Within DFT-PBEsol, the yttrium iridium gallium silicide YIr2GaSi in No. 129 is found to have a frequency of the lowest Γ-point optical mode (negative values denote imaginary frequencies) of 57.95 cm^-1.

Within DFT-PBEsol, the cesium zinc tin telluride Cs2ZnSnTe4 in No. 121 is found to have a frequency of the lowest Γ-point optical mode (negative values denote imaginary frequencies) of 38.19 cm^-1.

Within PET-OMAD-S (machine-learned potential), ScHfIr2 in I4/mmm is found to have a frequency of the lowest Γ-point optical mode (negative values denote imaginary frequencies) of 109.1 cm^-1.

intermetallic ZrIrNiAl in No. 216 was studied in DFT-PBEsol, where its frequency of the lowest Γ-point optical mode (negative values denote imaginary frequencies) equals 111.6 cm^-1.

CrRh5 in P-62m was studied in DFT-PBEsol, where its frequency of the lowest Γ-point optical mode (negative values denote imaginary frequencies) equals 158.0 cm^-1.

Within PET-OMat-S+D3(BJ) (machine-learned potential), W2MoS4Te2 in Cm is found to have a frequency of the lowest Γ-point optical mode (negative values denote imaginary frequencies) of 79.63 cm^-1.

Within PET-OMat-S (machine-learned potential), intermetallic Zr2RuGa3 in No. 194 is found to have a frequency of the lowest Γ-point optical mode (negative values denote imaginary frequencies) of 90.09 cm^-1.

intermetallic Ti5CuAl4 in No. 123 was studied in PET-OMat-S (machine-learned potential), where its frequency of the lowest Γ-point optical mode (negative values denote imaginary frequencies) equals 79.97 cm^-1.

Within DFT-PBEsol, intermetallic Ba5Mg in No. 12 is found to have a frequency of the lowest Γ-point optical mode (negative values denote imaginary frequencies) of 34.53 cm^-1.

Within DFT-PBEsol, the barium iridium aluminum oxide BaIrAlO6 in No. 149 is found to have a frequency of the lowest Γ-point optical mode (negative values denote imaginary frequencies) of 82.75 cm^-1.

LiSr2RuO6 in I4/m was studied in SevenNet-l3i5 (machine-learned potential), where its frequency of the lowest Γ-point optical mode (negative values denote imaginary frequencies) equals 39.88 cm^-1.

intermetallic V2MoFe in No. 225 was studied in PET-OMat-S (machine-learned potential), where its frequency of the lowest Γ-point optical mode (negative values denote imaginary frequencies) equals 223.6 cm^-1.

Ag2Cu3Al2 in C2/m was studied in MACE-MPA-0 (machine-learned potential), where its frequency of the lowest Γ-point optical mode (negative values denote imaginary frequencies) equals 77.08 cm^-1.

Within DFT-PBEsol, intermetallic Fe4CoGa2 in No. 166 is found to have a frequency of the lowest Γ-point optical mode (negative values denote imaginary frequencies) of 144.6 cm^-1.

Within DFT-PBEsol, intermetallic Ni2Sn3 in No. 194 is found to have a frequency of the lowest Γ-point optical mode (negative values denote imaginary frequencies) of 65.34 cm^-1.

Within PET-OMat-S (machine-learned potential), YScAgCu in P4mm is found to have a frequency of the lowest Γ-point optical mode (negative values denote imaginary frequencies) of 94.31 cm^-1.